Computed values

r²SCAN+rVV10 run on Mg4ZnO4(OH)2 (space group P-3m1) finished: E_exfol = 32.1 meV Å⁻², E_exfoliation = 19 meV/atom, exfoliation energy relative to a lower-energy bulk stacking = 40.2 meV Å⁻², monolayer E_vac − E_VBM = 3.43 eV, single-layer electron affinity = 0.59 eV
r²SCAN+rVV10 run on Pd(AsF6)Br (space group P1) finished: E_exfol = 16.1 meV Å⁻², E_exfoliation = 59 meV/atom, work function difference ΔΦ between the two faces of the monolayer = 0.07 eV, monolayer thickness between outermost atomic centers = 2.65 Å